Calculated properties

| Crystal | Space group | Case | Functional | Remark | Result | experiment |
|---|---|---|---|---|---|---|
| BiCoK3MgO6 | C2 | - | GGA-PBEsol | - | lowest optical phonon frequency at Γ (imaginary shown as negative) 109.2 1/cm | - |
| Ge2Si7Sn3 | Cm | - | r²SCAN | - | lowest optical phonon frequency at Γ (imaginary shown as negative) 31.45 1/cm | - |
| monoclinic O3Y2 | - | - | GGA-PBEsol | - | lowest optical phonon frequency at Γ (imaginary shown as negative) 90.35 1/cm; average electronic part of the relative permittivity 4.410; polarization-averaged long-wavelength refractive index 2.100 | refractive index 1.97 (B, at 589 nm); O3Y2 (Ia-3): electronic permittivity 3.64 |
| Al3As2InSb2 | P3m1 | - | PET-MAD-S 1.6 (machine-learned potential) | - | lowest optical phonon frequency at Γ (imaginary shown as negative) 37.37 1/cm; Tr(κL)/3 at 300 K 14.16 W/(m·K); κL perpendicular to c at 300 K 17.56 W/(m·K); c-axis κ_lat at 300 K 7.356 W/(m·K); Tr(κL)/3 at 300 K with zero isotopic mass variance 14.24 W/(m·K) | - |
| Cd4Te5Zn | R3m | - | HSE | - | lowest optical phonon frequency at Γ (imaginary shown as negative) 22.85 1/cm | - |
| C38-type AlGeMn | - | at a pressure of 10 GPa | r²SCAN | - | lowest optical phonon frequency at Γ (imaginary shown as negative) 133.4 1/cm | - |
| chalcopyrite AlCuSe2 | I-42d | - | LC-ωPBE | - | lowest optical phonon frequency at Γ (imaginary shown as negative) 67.98 1/cm | - |
| MgBr2 | I-42d | on the lattice of MgCl2 | r²SCAN | doubtful: it relaxed to a cell whose proportions differ from the given one's by over 8% | lowest optical phonon frequency at Γ (imaginary shown as negative) 61.11 1/cm; average electronic part of the relative permittivity 2.999; polarization-averaged long-wavelength refractive index 1.732; birefringence Δn (ne − no) -0.001 | - |
| CaTe | P63/mmc | +0.5% uniaxial strain along [1-100] | r²SCAN | - | lowest optical phonon frequency at Γ (imaginary shown as negative) 84.42 1/cm; Tr(κL)/3 at 300 K 4.887 W/(m·K); κL perpendicular to c at 300 K 4.582 W/(m·K); c-axis κ_lat at 300 K 5.498 W/(m·K); Tr(κL)/3 at 300 K with zero isotopic mass variance 5.038 W/(m·K) | - |
| Cd8S6TeSe | Pm | - | r²SCAN | - | lowest optical phonon frequency at Γ (imaginary shown as negative) 35.47 1/cm | - |
| Sc2Se3 | C2/m | - | r2SCAN+D3(BJ) | - | lowest optical phonon frequency at Γ (imaginary shown as negative) 64.37 1/cm | - |
| O12Si2Y5 | C2/m | - | r²SCAN | - | lowest optical phonon frequency at Γ (imaginary shown as negative) 136.0 1/cm | - |
| Nb2W3Mo4 | P-3m1 | +0.5% biaxial strain in the (0001) plane | GGA-PBEsol | - | lowest optical phonon frequency at Γ (imaginary shown as negative) 117.9 1/cm | - |
| BMg3N3 | P4/mmm | at a pressure of 16 GPa | PET-MAD-S 1.6 (machine-learned potential) | - | lowest optical phonon frequency at Γ (imaginary shown as negative) 150.4 1/cm | - |
| MgO3Sn | P2_1/m | +1.5% equibiaxial strain in (001) | MACE-MPA-0+D3(BJ) (machine-learned potential) | - | lowest optical phonon frequency at Γ (imaginary shown as negative) 95.50 1/cm | - |
| AgAlSe2 | P3m1 | +0.75% strain applied along the [1-100] axis | CHGNet 0.3.0 (machine-learned potential) | - | lowest optical phonon frequency at Γ (imaginary shown as negative) 35.82 1/cm | - |